First-principles data

Task: estimate the rSCAN result for Mn2Au3 in I4/mmm (+3% biaxial strain in the (001) plane).
Answer: density of states within about 0.2 eV of the Fermi level 0.369 states/eV per atom, spin polarisation near the Fermi level -21.87 % and largest spin moment on one atom 4.159 μB

Task: estimate the BEEF-vdW result for Sc3HfCo4 in Pmmm (+1.5% biaxial strain in the (001) plane).
Answer: density of states within about 0.2 eV of the Fermi level 0.428 states/eV per atom, spin polarisation near the Fermi level 46.54 % and largest spin moment on one atom 0.645 μB

Q: What does r2SCAN+rVV10 give for TaSi₂C₃ in P3m1 (in the GeSi₂C₃ lattice)?
A: The density of states within about 0.2 eV of the Fermi level is 0.386 states/eV per atom.

Q: What does AM05 give for ZrTi₂VC₄ in C2/m (under biaxial strain of -3.6% in the (001) plane) (remark: doubtful: the average over energy may be far from the value at the Fermi level itself, and can even change the other way)?
A: The density of states within about 0.2 eV of the Fermi level is 0.292 states/eV per atom.

Q: What does r2SCAN+D3(BJ) give for 1T-HfTe₂ in P3̄m1 (under uniaxial strain of +0.8% in the [112̄0] direction)?
A: The density of states within about 0.2 eV of the Fermi level is 0.152 states/eV per atom, the mean Fermi velocity is 3.520 10⁵ m/s, the energy relative to the unstrained cell is 0.423 meV/atom and the uniaxial stress, positive in tension is 0.595 GPa.

Q: What does r2SCAN+SOC give for MgScInAl in Pmmm?
A: The density of states within about 0.2 eV of the Fermi level is 0.306 states/eV per atom and the mean Fermi velocity is 7.597 10⁵ m/s.

Task: estimate the r2SCAN+D3(BJ) result for W₂ReS₄Se₂ in Cm (P = 1 GPa).
Answer: density of states within about 0.2 eV of the Fermi level 0.488 states/eV per atom

Q: What does optPBE-vdW give for Co3Zn2Ga in P-3m1?
A: The density of states within about 0.2 eV of the Fermi level is 0.956 states/eV per atom.

Q: What does DFT (r2SCAN) give for Fe5Cd in Cmmm (on the lattice of Fe5Zn)?
A: The density of states within about 0.2 eV of the Fermi level is 0.465 states/eV per atom, the spin polarisation near the Fermi level is -33.06 % and the largest spin moment on one atom is 2.698 μB.

Q: What does optB88-vdW give for HfNbS₄ in P2/m?
A: The density of states within about 0.2 eV of the Fermi level is 0.429 states/eV per atom.

Task: estimate the LAK result for Ba₂ZnAg₃Sn₄ in P4̄m2.
Answer: density of states within about 0.2 eV of the Fermi level 0.439 states/eV per atom

Task: estimate the vdW-DF3-opt2 result for Sc₄RhAu₂Ga in R3̄m.
Answer: density of states within about 0.2 eV of the Fermi level 0.672 states/eV per atom